tetrataenite (FeNi), (101) surface plane, 8.2 Å slab; r²SCAN+rVV10; magnetic moment: 1.82 Bohr magnetons per atom
bcc iron (111) surface [No. 229], 7.2 Å slab; LDA; magnetic moment: 2.17 Bohr magnetons per atom
L12 Pt3Mn (111) surface, 11.3 Å slab; PBEsol; magnetic moment: 1.13 Bohr magnetons per atom
NbCrSe4, isolated sheet; HSEsol; magnetic moment: 0.48 Bohr magnetons per atom
Ni5Fe3 [No. 10]; PBEsol; magnetic moment: 1.33 Bohr magnetons per atom
AuNi [No. 166]; PBE; magnetic moment: 0.21 Bohr magnetons per atom
Mn2P [P-62m], (10-10) surface, 15.6 Å film; PBEsol; magnetic moment: 1.22 Bohr magnetons per atom
Pt2NiFe [No. 123]; BLYP; magnetic moment: 1.15 Bohr magnetons per atom
CoNiB [Fmmm], (110) surface, 3.6 Å film; PBE; magnetic moment: 0.44 Bohr magnetons per atom
Fe2Co2PtNi [Amm2]; r²SCAN; magnetic moment: 1.74 Bohr magnetons per atom
Co2BaAs2 (101) surface [No. 139], 7.3 Å slab; PBE (remark: doubtful); magnetic moment: 0.00 Bohr magnetons per atom
MnTiSi2 (100) surface [No. 31], 3.8 Å slab; PBEsol; magnetic moment: 0.47 Bohr magnetons per atom
CuNi2 (11-20) surface [No. 164], 6.3 Å slab; LDA; magnetic moment: 0.40 Bohr magnetons per atom
NiPd [No. 166]; vdW-DF2; magnetic moment: 0.51 Bohr magnetons per atom
NaCrSe2, (11-20) film, about 8 Å thick (on the ordered crystal's own axes); PBEsol+U; magnetic moment: 0.75 Bohr magnetons per atom
chromium diboride (CrB2), (11-20)-oriented film, ~7 Å thick; LDA; magnetic moment: 0.07 Bohr magnetons per atom
Pt3NiCo4B4 [No. 38]; PBE; magnetic moment: 0.38 Bohr magnetons per atom
CsCl-type cobalt monosilicide [No. 221]; LDA; magnetic moment: 0.27 Bohr magnetons per atom
nickel subsulfide (Ni3S2), (10-11)-oriented film, around 8 angstroms thick, outermost nickel swapped out for chromium; r²SCAN (remark: doubtful); magnetic moment: 0.53 Bohr magnetons per atom
TiNiO2Br2 [No. 25], isolated sheet, 1-layer-thick film; rev-vdW-DF2; magnetic moment: 0.33 Bohr magnetons per atom
CuZnSi2O6 [No. 8]; PBEsol; magnetic moment: 0.10 Bohr magnetons per atom
FeCo2Pt3 [C2/m], (010) surface, 5.7 Å film; WC; magnetic moment: 1.45 Bohr magnetons per atom
CrTaO4 [I41md], (110) surface, 7.0 Å film; PBEsol; magnetic moment: 0.50 Bohr magnetons per atom
beta-cobalt (111) surface, 10.0 Å slab; PBEsol; magnetic moment: 1.67 Bohr magnetons per atom